DFT results

| crystal | case | method | remark | initial-state oxygen 1s core-electron binding energy minus its mean value in the film without defects [eV] | initial-state ΔBE(O 1s) vs. the same atom without the defect [eV] |
|---|---|---|---|---|---|
| non-crystalline In–Ga–Zn oxide with [In]:[Ga]:[Zn] = 1:3:6 | O atom (bonded to 1 In, 1 Ga and 1 Zn; 3.79 Å from the defect) at interstitial H (charge -1; as H on metal; nearest metals Zn at 1.7 Å, Zn at 1.7 Å, Zn at 3.1 Å, Zn at 3.1 Å and Zn at 3.3 Å) | r²SCAN | not checked against measurements; a learned potential made the glass; usually not the lowest form at this charge; without the cell's charged background, about 0.2 eV higher per unit of positive charge; with the core hole its sign may differ | 0.06 | 0.01 |
| a-Ga₂O₃ | O atom (bonded to 3 Ga; 2.74 Å from the defect) at an O vacancy (charge 0; the missing O was bonded to 3 Ga; nearest metals Ga at 1.4 Å, Ga at 1.5 Å, Ga at 2.8 Å, Ga at 3.2 Å and Ga at 3.3 Å) | r²SCAN | not checked against measurements; a learned potential made the glass; with the core hole its sign may differ | -0.13 | 0.07 |
| amorphous ternary oxide containing indium and zinc in a mole ratio of 1 to 1 | O atom (bonded to 3 In and 1 Zn; to 4 In and 1 Zn without the defect; 3.37 Å from the defect) at an O vacancy (charge +2; the missing O was bonded to 3 In and 1 Zn; nearest metals In at 2.0 Å, Zn at 2.2 Å, In at 2.4 Å, In at 2.5 Å and In at 3.5 Å) | r²SCAN | not checked against measurements; a learned potential made the glass; without the cell's charged background, about 0.2 eV higher per unit of positive charge; with the core hole its sign may differ | -0.08 | -0.40 |
| amorphous In-Ga-Zn oxide (In:Ga:Zn = 1:1:4) | O atom (bonded to 4 Zn; 3.49 Å from the defect) at an O vacancy holding one H (charge -1; as H on metal; the missing O was bonded to 1 In and 2 Zn; nearest metals Zn at 1.6 Å, Zn at 1.8 Å, In at 1.8 Å, Zn at 2.8 Å and In at 2.9 Å) | r²SCAN | not checked against measurements; a learned potential made the glass; metals trap two of the electrons, and in HSE06 such forms are almost never as stable as charge +1; without the cell's charged background, about 0.2 eV higher per unit of positive charge; with the core hole its sign may differ | 0.51 | -0.12 |